When Al2Sc6O in Fm-3m, no. 225 is calculated with r2SCAN, the G is 44 GPa and the Young's modulus (Y) is 112 GPa.
We ran r2SCAN on Y3N2 in R-3m and found that its G is 49 GPa and its Young's modulus (Y) is 126 GPa.
When MoF3 in R-3c, no. 167 is calculated with r2SCAN, the G is 19 GPa and the Young's modulus (Y) is 44 GPa.
When SnPd2Ca2 in C2/c, no. 15 is calculated with r2SCAN+rVV10, the G is 26 GPa and the Young's modulus (Y) is 69 GPa.
When Ga5As3Te3 in Pmm2 is calculated with r2SCAN, the G is 32 GPa and the Young's modulus (Y) is 79 GPa.
We ran r2SCAN on AlMoFe2 in Fm-3m, no. 225 and found that its G is 94 GPa and its Young's modulus (Y) is 236 GPa.
When Al2Cu5Pt in P-4m2, no. 115 is calculated with r2SCAN, the G is 51 GPa and the Young's modulus (Y) is 138 GPa.
When MgSr3Si2O8 in C2/c, no. 15 is calculated with r2SCAN+rVV10, the G is 68 GPa and the Young's modulus (Y) is 170 GPa.
We ran r2SCAN+rVV10 on GaSe2 in C2/m, no. 12 and found that its G is 20 GPa and its Young's modulus (Y) is 50 GPa.
We ran r2SCAN on BeCo3Sc2 in R-3m, no. 166 and found that its G is 48 GPa and its Young's modulus (Y) is 128 GPa.
When MoGa16Si15O48 in P312, no. 149 is calculated with r2SCAN, the G is 72 GPa and the Young's modulus (Y) is 187 GPa.
When AlLaCaO4 in I4mm, no. 107 is calculated with r2SCAN+rVV10, the G is 93 GPa and the Young's modulus (Y) is 237 GPa.